With SevenNet-l3i5 (machine-learned potential), we obtain for a (100)-oriented surface of V-Fe-Pt-Pd compound VFePtPd (I-4m2, no. 119) (slab thickness = 7.5 Å) a surface energy of 1.79 J m-2.
With PBEsol, we obtain for a (110)-oriented surface of Mn-Co-Pd compound MnCo4Pd (P2/m, no. 10) (slab thickness = 6.6 Å) a surface energy of 2.47 J m-2.